First-principles data

a-GaZnO (Ga:Zn = 1:1), Zn atom (with a share of the trapped electrons; neighbours O at 2.00, 2.01 and 2.06 Å; nearest metal Ga at 2.56 Å; 1.79 Å from the defect) at an O vacancy (charge 0; the missing O was bonded to 1 Ga and 3 Zn; nearest metals Zn at 1.5 Å, Ga at 1.7 Å, Zn at 1.8 Å, Zn at 2.5 Å and Ga at 3.3 Å) by HSE06 ΔSCF on r²SCAN geometries (remark: not checked against measurements; a learned potential made the glass) -> Zn 2p core-level shift (CLS) from the mean Zn binding energy in the pristine film 0.26 eV
a-InZnO (In:Zn = 1:5), Zn atom (with a share of the trapped electrons; neighbours O at 1.92, 1.94 and 1.98 Å; nearest metal Zn at 2.69 Å; 2.18 Å from the defect) at an O vacancy (charge 0; the missing O was bonded to 3 In and 2 Zn; nearest metals In at 1.5 Å, Zn at 2.2 Å, Zn at 2.3 Å, In at 2.6 Å and In at 2.6 Å) by LAK ΔSCF on r²SCAN geometries (remark: not checked against measurements; a learned potential made the glass) -> Zn 2p core-level shift (CLS) from the mean Zn binding energy in the pristine film -0.41 eV
amorphous In-Ga-Zn oxide (In:Ga:Zn = 1:1:4), Zn atom (neighbours O at 1.91, 1.94 and 1.97 Å; H at 1.67 Å; nearest metal Zn at 2.82 Å; 1.67 Å from the defect) at an O vacancy holding two H (charge +2; as one H on metal and a hydroxyl; the missing O was bonded to 1 In and 3 Zn; nearest metals Zn at 1.9 Å, Zn at 2.0 Å, Zn at 2.4 Å, In at 2.6 Å and Ga at 3.1 Å) by LAK ΔSCF on r²SCAN geometries (remark: not checked against measurements; a learned potential made the glass; without the cell's charged background, about 0.2 eV higher per unit of positive charge) -> Zn 2p core-level shift (CLS) from the mean Zn binding energy in the pristine film 0.13 eV
monoclinic IGZO in P2/m, Zn-Si pair (Zn_Ga–Si_Ga), Ga and Zn ordered in rows, charge 0, atom: Zn with 5 O at 1.98 to 2.22 Å, part of the defect by PBEsol ΔSCF on r²SCAN geometries (remark: such values missed their lab check, which had only other elements) -> Zn 2p XPS chemical shift relative to the defect-free host -0.05 eV
amorphous In-Ga-Zn-O (In:Ga:Zn = 1:1:2), Zn atom (neighbours O at 1.93, 2.02, 2.02 and 2.03 Å; nearest metal Zn at 2.93 Å; 3.92 Å from the defect) at interstitial H (charge +1; as a hydroxyl; nearest metals Zn at 2.3 Å, In at 2.5 Å, Zn at 2.6 Å, In at 2.7 Å and Zn at 3.2 Å) by HSE06 ΔSCF on r²SCAN geometries (remark: not checked against measurements; a learned potential made the glass; without the cell's charged background, about 0.2 eV higher per unit of positive charge) -> Zn 2p core-level shift (CLS) from the mean Zn binding energy in the pristine film -0.08 eV
amorphous SiO2 on amorphous InGaZnO4, Zn atom (bonded to 4 O at 1.96 to 2.08 Å; 4.4 Å from the defect's centre; 4.1 Å into the amorphous InGaZnO4 from the interface) at a Ga vacancy with added H (charge +1; spin moment 1 μB; 2.8 Å into the amorphous InGaZnO4 from the interface) in a stack by HSE06 ΔSCF (remark: atoms' shifts narrowly missed their lab check; one small model of the interface; the mean of any spin-split line; includes a wider rearrangement of the stack) -> ΔBE (Zn 2p, same atom, with defect minus without) 0.23 eV
amorphous In-Ga-Zn-O (In:Ga:Zn = 1:3:2), Zn atom (neighbours O at 1.90, 1.90 and 1.96 Å; nearest metal Zn at 2.74 Å; 2.41 Å from the defect) at an O vacancy (charge +2; the missing O was bonded to 1 In, 1 Ga and 1 Zn; nearest metals Zn at 2.4 Å, In at 2.9 Å, Ga at 3.2 Å, Ga at 3.3 Å and Ga at 3.4 Å) by LAK ΔSCF on r²SCAN geometries (remark: not checked against measurements; a learned potential made the glass; without the cell's charged background, about 0.2 eV higher per unit of positive charge) -> Zn 2p core-level shift (CLS) from the mean Zn binding energy in the pristine film 0.85 eV
a-InZnO (In:Zn = 1:2), metal atom (of those within 4 Å) whose 1s level changes most at interstitial H (charge +1) by HSE06 ΔSCF on r²SCAN geometries (remark: not checked against measurements; a learned potential made the glass; without the cell's charged background, about 0.2 eV higher per unit of positive charge; some sites aren't minima in HSE06; some sites include a lasting rearrangement of the glass) -> Zn 2p core-level shift (CLS) averaged over 4 Zn sites and referenced to the mean Zn binding energy in the defect-free film 0.39 eV, Zn 2p CLS (min. of 4 Zn sites, site BE minus average Zn BE in the defect-free film) -0.02 eV, highest zinc 2p binding-energy shift among the 4 sites occupied by zinc, with that element's mean in the defect-free film taken as zero 0.56 eV
amorphous In-Ga-Zn-O (In:Ga:Zn = 3:1:2), Zn atom (neighbours O at 1.94, 1.96, 2.11 and 2.18 Å; H at 1.78 Å; nearest metal Ga at 3.00 Å; 1.77 Å from the defect) at an O vacancy holding one H (charge +1; as H on metal; the missing O was bonded to 2 In, 1 Ga and 1 Zn; nearest metals Zn at 1.8 Å, In at 2.0 Å, In at 2.1 Å, Ga at 2.8 Å and Ga at 3.5 Å) by r²SCAN ΔSCF (remark: not checked against measurements; a learned potential made the glass; without the cell's charged background, about 0.2 eV higher per unit of positive charge) -> Zn 2p core-level shift (CLS) from the mean Zn binding energy in the pristine film 0.00 eV
amorphous In-Ga-Zn oxide (In:Ga:Zn = 4:2:3), Zn atom (with a share of the trapped electrons; neighbours O at 1.86, 2.00 and 2.21 Å; nearest metal In at 2.60 Å; 1.64 Å from the defect) at an O vacancy holding one H (charge -1; as H on metal; the missing O was bonded to 1 In, 1 Ga and 2 Zn; nearest metals Zn at 1.6 Å, In at 2.0 Å, In at 2.2 Å, Zn at 2.3 Å and Ga at 3.0 Å) by LAK ΔSCF on r²SCAN geometries (remark: not checked against measurements; a learned potential made the glass; it may ionize in a larger cell; metals trap two of the electrons, and in HSE06 such forms are almost never as stable as charge +1; without the cell's charged background, about 0.2 eV higher per unit of positive charge) -> Zn 2p core-level shift (CLS) from the mean Zn binding energy in the pristine film 0.12 eV
a-InZnO (In:Zn = 2:1), Zn atom (neighbours O at 1.90, 1.97, 1.99 and 2.02 Å; nearest metal Zn at 2.78 Å; 2.25 Å from the defect) at an O vacancy (charge +2; the missing O was bonded to 3 In and 1 Zn; nearest metals In at 2.1 Å, In at 2.2 Å, Zn at 2.3 Å, In at 2.7 Å and Zn at 3.2 Å) by HSE06 ΔSCF on r²SCAN geometries (remark: not checked against measurements; a learned potential made the glass; includes a lasting rearrangement of the glass; without the cell's charged background, about 0.2 eV higher per unit of positive charge) -> Zn 2p core-level shift (CLS) from the mean Zn binding energy in the pristine film -0.18 eV
a-InZnO (In:Zn = 1:1), metal atom (of those within 4 Å) whose 1s level changes most at interstitial H (charge +1) by r²SCAN ΔSCF (remark: not checked against measurements; a learned potential made the glass; without the cell's charged background, about 0.2 eV higher per unit of positive charge; some sites aren't minima in HSE06; some sites include a lasting rearrangement of the glass) -> Zn 2p core-level shift (CLS) averaged over 7 Zn sites and referenced to the mean Zn binding energy in the defect-free film 0.18 eV, Zn 2p CLS (min. of 7 Zn sites, site BE minus average Zn BE in the defect-free film) -0.21 eV, highest zinc 2p binding-energy shift among the 7 sites occupied by zinc, with that element's mean in the defect-free film taken as zero 0.56 eV
amorphous In-Ga-Zn-O (In:Ga:Zn = 1:3:6), Zn atom (neighbours O at 1.84, 1.91 and 1.95 Å; nearest metal Zn at 2.90 Å; 2.45 Å from the defect) at an O vacancy (charge +2; the missing O was bonded to 1 In, 1 Ga and 1 Zn; nearest metals Ga at 2.3 Å, Zn at 2.4 Å, In at 2.5 Å, Ga at 2.7 Å and Zn at 3.2 Å) by r²SCAN ΔSCF (remark: not checked against measurements; a learned potential made the glass; without the cell's charged background, about 0.2 eV higher per unit of positive charge) -> Zn 2p core-level shift (CLS) from the mean Zn binding energy in the pristine film 0.71 eV
amorphous In-Ga-Zn-O (In:Ga:Zn = 10:1:1), Zn atom (neighbours O at 1.91, 1.92, 2.01 and 2.04 Å; nearest metal In at 3.06 Å), pristine, quenched model 4 by LAK ΔSCF on r²SCAN geometries (remark: not checked against measurements; a learned potential made the glass) -> Zn 2p core-level shift (CLS) from the mean Zn binding energy in the pristine film -0.04 eV
wurtzite zinc oxide in P6₃mc, Si replacing Zn, charge +2, atom: Zn with 4 O at 1.94 to 2.14 Å, 3.3 Å from the defect by HSE06 ΔSCF on r²SCAN geometries (remark: such values missed their lab check, which had only other elements) -> Zn 2p XPS chemical shift relative to the defect-free host 1.16 eV
amorphous In-Ga-Zn-O (In:Ga:Zn = 1:4:1), Zn atom (neighbours O at 1.91, 1.97, 2.11, 2.31 and 2.41 Å; nearest metal Ga at 2.86 Å), pristine, quenched model 1 by r²SCAN ΔSCF (remark: not checked against measurements; a learned potential made the glass) -> Zn 2p core-level shift (CLS) from the mean Zn binding energy in the pristine film 0.65 eV
amorphous In-Ga-Zn oxide (In:Ga:Zn = 5:1:6), Zn atom (neighbours O at 1.97, 1.98 and 2.00 Å; H at 1.66 Å; nearest metal Zn at 2.99 Å; 1.66 Å from the defect) at interstitial H (charge -1; as H on metal; nearest metals Zn at 1.7 Å, Zn at 1.7 Å, Ga at 2.8 Å, Zn at 3.0 Å and In at 3.1 Å) by HSE06 ΔSCF on r²SCAN geometries (remark: not checked against measurements; a learned potential made the glass; usually not the lowest form at this charge; without the cell's charged background, about 0.2 eV higher per unit of positive charge) -> Zn 2p core-level shift (CLS) from the mean Zn binding energy in the pristine film 0.13 eV
amorphous Al₂O₃ on an amorphous InGaZnO₄ substrate, Zn atom (bonded to 4 O at 1.91 to 2.21 Å; 3.9 Å from the defect's centre; 1.8 Å into the amorphous InGaZnO4 from the interface) at an O vacancy with added 2 H (charge +4; 1.8 Å into the amorphous InGaZnO4 from the interface) in a stack by PBEsol ΔSCF on HSE06 geometries (remark: atoms' shifts narrowly missed their lab check; one small model of the interface; includes a wider rearrangement of the stack; atoms move off their sites; the passivant doesn't stay bonded at the defect; the defect has rebonded away from its first site) -> ΔBE (Zn 2p, same atom, with defect minus without) 0.76 eV, initial-state Zn 2p binding energy shift relative to the same atom in the defect-free structure 0.77 eV, ΔEB^final(Zn 2p), screening term only, vs. the same atom without the defect -0.01 eV
amorphous In-Ga-Zn-O (In:Ga:Zn = 1:2:1), Zn atom (neighbours O at 1.93, 1.95, 1.97 and 2.05 Å; nearest metal Ga at 2.99 Å), pristine, quenched model 3 by HSE06 ΔSCF on r²SCAN geometries (remark: not checked against measurements; a learned potential made the glass) -> Zn 2p core-level shift (CLS) from the mean Zn binding energy in the pristine film 0.01 eV
amorphous Ga-Zn oxide (Ga:Zn = 1:5), Zn atom (with a share of the trapped electrons; neighbours O at 1.95, 1.98 and 2.08 Å; nearest metal Ga at 2.40 Å; 4.55 Å from the defect) at interstitial H (charge -1; as a hydroxyl; nearest metals Zn at 2.2 Å, Ga at 2.3 Å, Zn at 2.5 Å, Zn at 2.6 Å and Zn at 2.7 Å) by r²SCAN ΔSCF (remark: not checked against measurements; a learned potential made the glass; metals trap two of the electrons, and in HSE06 such forms are almost never as stable as charge +1; includes a lasting rearrangement of the glass; without the cell's charged background, about 0.2 eV higher per unit of positive charge) -> Zn 2p core-level shift (CLS) from the mean Zn binding energy in the pristine film -0.11 eV
a-InZnO (In:Zn = 5:1), Zn atom (neighbours O at 1.95, 1.98, 2.06 and 2.17 Å; nearest metal Zn at 2.72 Å; 2.54 Å from the defect) at an O vacancy (charge +2; the missing O was bonded to 3 In and 1 Zn; nearest metals Zn at 2.5 Å, In at 2.6 Å, In at 2.7 Å, In at 2.7 Å and In at 3.0 Å) by HSE06 ΔSCF on r²SCAN geometries (remark: not checked against measurements; a learned potential made the glass; without the cell's charged background, about 0.2 eV higher per unit of positive charge) -> Zn 2p core-level shift (CLS) from the mean Zn binding energy in the pristine film 0.93 eV
amorphous In-Ga-Zn-O (In:Ga:Zn = 2:1:2), Zn atom (neighbours O at 1.97, 1.97, 1.98 and 2.16 Å; nearest metal Ga at 2.69 Å; 2.2 Å from the defect) at an O vacancy (charge +2; the missing O was bonded to 1 Ga and 3 Zn; nearest metals Ga at 1.8 Å, Zn at 2.0 Å, Zn at 2.2 Å, Zn at 2.7 Å and In at 3.6 Å) by HSE06 ΔSCF on r²SCAN geometries (remark: not checked against measurements; a learned potential made the glass; without the cell's charged background, about 0.2 eV higher per unit of positive charge) -> Zn 2p core-level shift (CLS) from the mean Zn binding energy in the pristine film 0.52 eV
amorphous Al₂O₃ on an amorphous InGaZn₄O₇ substrate, Zn atom (bonded to 1 H at 1.70 Å and 3 O at 1.94 to 2.12 Å; bonded to the added H; 0.4 Å into the amorphous InGaZn4O7 from the interface) at an O vacancy with added 2 H (charge +2; 1.2 Å into the amorphous Al2O3 from the interface) in a stack by PBEsol ΔSCF on HSE06 geometries (remark: atoms' shifts narrowly missed their lab check; one small model of the interface; includes a wider rearrangement of the stack) -> ΔBE(Zn 2p) vs. the interior mean of defect-free amorphous InGaZn₄O₇ 1.06 eV, zinc 2p chemical shift excluding final-state screening, referred to the average photoemission line inside the amorphous InGaZn₄O₇ film without the defect 1.17 eV, screening contribution to the Zn 2p binding-energy shift with respect to the average inside the a-InGaZn₄O₇ without the defect -0.11 eV
amorphous In-Ga-Zn-O (In:Ga:Zn = 2:1:1), Zn atom (neighbours O at 1.94, 2.04 and 2.06 Å; H at 1.65 Å; nearest metal Zn at 2.82 Å; 1.65 Å from the defect) at an O vacancy holding one H (charge +1; as H on metal; the missing O was bonded to 2 In and 2 Zn; nearest metals Zn at 1.8 Å, Zn at 2.0 Å, In at 2.3 Å, In at 2.6 Å and Ga at 3.4 Å) by r²SCAN ΔSCF (remark: not checked against measurements; a learned potential made the glass; without the cell's charged background, about 0.2 eV higher per unit of positive charge) -> Zn 2p core-level shift (CLS) from the mean Zn binding energy in the pristine film 0.83 eV